Calculated properties

At the r²SCAN ΔSCF on r²SCAN+rVV10 geometries level, a C atom (in CH3Ga; bonded to 3 H and Ga) of reacted GaMe3 (split into CH3Ga (on Rh) and 2 × CH3 (on Rh)) on bare Rh(111) (coverage 1.01 per nm²) (remark: not checked against measurements; other products may be lower) shows a core-level C 1s binding-energy shift (relative to C bonded to 3 H and Ga in gaseous GaMe3, after adding the adsorbate-free surface's work function) of -0.68 eV, an initial-state part of the C 1s shift (relative to C bonded to 3 H and Ga in gaseous GaMe3, after adding the adsorbate-free surface's work function) of 1.45 eV and a final-state (screening) part of the C 1s shift (relative to C bonded to 3 H and Ga in gaseous GaMe3, after adding the adsorbate-free surface's work function) of -2.13 eV.
At the transition-state theory with Eckart tunneling on ωB97M-V//ωB97X-D3(BJ) level, the reaction of Nb(CH<sub>3</sub>)<sub>3</sub>Cl<sub>2</sub> with SiH<sub>4</sub> to form Nb(SiH<sub>3</sub>)(CH<sub>3</sub>)<sub>3</sub>Cl and HCl in the gas phase (remark: not checked against measurements) shows a log10 of the rate constant in cm³ molecule⁻¹ s⁻¹ (100 °C, high-pressure limit) of -37.5, a log10 of the rate constant in cm³ molecule⁻¹ s⁻¹ (200 °C, high-pressure limit) of -32.2, a log10 of the rate constant in cm³ molecule⁻¹ s⁻¹ (300 °C, high-pressure limit) of -28.7 and a log10 of the rate constant in cm³ molecule⁻¹ s⁻¹ (400 °C, high-pressure limit) of -26.2.
According to r²SCAN+rVV10//rev-vdW-DF2, HBr adsorbed on Si-terminated TiSi(210) (axes b < c < a) (remark: the same calculation in rev-vdW-DF2 missed its lab check) has an adsorption energy (negative if bound) of -0.56 eV.
According to optB88-vdW//r²SCAN+rVV10, HfCl4 adsorbed on a full inhibitor layer of aniline (bound by aniline → aniline*; 1.8 per nm²) on bare Pt(111) surface (supercell area of 1.67 nm²) (remark: not checked against measurements; it binds more strongly between the inhibitors) has a molecular adsorption energy (negative if bound) of -1.30 eV.
According to r2SCAN meta-GGA, wurtzite GaN with Be on 4.17% of the cation sites and O on 4.17% of the anion sites (0 GPa, one Ga<sub>46</sub>Be<sub>2</sub>N<sub>46</sub>O<sub>2</sub> quasirandom supercell, lowest of the unconstrained ferroelectric switching paths found, 48 formula units) (remark: not checked against measurements) has a switching barrier of 110.3 meV per formula unit.
According to r²SCAN+rVV10, a freestanding (100)-oriented antipolar Pbca Hf<sub>0.5</sub>Zr<sub>0.5</sub>O<sub>2</sub> thin film with a thickness of 6 cation layers (hkl for a 10.0 × 5.2 × 5.1 Å cell, Hf/Zr planes alternating, 1 × (O → NH) per face per 27 Å²) (remark: not checked against measurements) has an effective coordination number in cation layer 1 (counted from the surface, mean of both faces) of 5.0, an effective coordination number in cation layer 2 (counted from the surface, mean of both faces) of 6.0 and an effective coordination number in cation layer 3 (counted from the surface, mean of both faces) of 6.8.
According to HSE06 + a hydrogenic model with r²SCAN's band mass, a substitutional antimony impurity at the cadmium site in wurtzite cadmium selenide (remark: spin-orbit coupling matters here, and is left out) has a transition level above valence band (+1/0) of 1.57 eV and a transition level below conduction band (+1/0) of 0.02 eV.
At the HSE06 hybrid DFT level, a defect pair of the nitrogen self-interstitial and an interstitial hydrogen atom in wurtzite gallium nitride in No. 186 (defect charge +1, electron spin 1/2, point symmetry ~C1) shows a net spin on all the Ga atoms of 0.04 electrons, a net spin on all the H atoms of 0.01 electrons and a net spin on all the N atoms of 0.94 electrons.
According to r²SCAN+rVV10, a 2-atom Ag cluster on α-cristobalite SiO2(101) with 4.9 single silanols per nm² (lowest flat-lying form) (remark: the flat form isn't level) has a shortest Ag-Ag distance within the cluster of 2.54 Å, a shortest distance to a surface O atom of 2.35 Å, a net Bader charge on the cluster of 0.07 e, a net Hirshfeld spin moment on the cluster of 0.0 μB and an adhesion energy against the free cluster frozen in this shape (positive if bound) of 0.94 eV.
At the one-shot HSE06 on r²SCAN+rVV10 orbitals and geometries level, a free-standing (110) film of 10 cation layers cut from zinc blende (F-43m) AlN (indexed on a 4.4 × 4.4 × 4.4 Å cell, 2×2 cell, with 5 H2O taken up on each face per 54 Å² cell) (remark: not checked against measurements; sensitive to the arrangement of H; the k-mesh can miss a band edge) shows an electron affinity (from the bulk band edge, mean of both faces) of 2.73 eV.
At the r²SCAN+rVV10//PBE0-D3(BJ) level, the gas-phase reaction Hf(CH3)2Cp2 → Hf(CH2)Cp2 + CH4 (remark: not checked against measurements) shows a reaction enthalpy at 298 K of 172.5 kJ/mol.
At the r2SCAN meta-GGA level, Hf<sub>0.5</sub>Zr<sub>0.5</sub>O<sub>2</sub>:Ti (Pca2₁, Ti on 6.25% of cation sites) (unstressed, disorder represented by a single Hf<sub>15</sub>Zr<sub>15</sub>Ti<sub>2</sub>O<sub>64</sub> quasirandom cell) (remark: not checked against measurements) shows a Hill bulk modulus of 178 GPa and a Hill shear modulus of 104 GPa.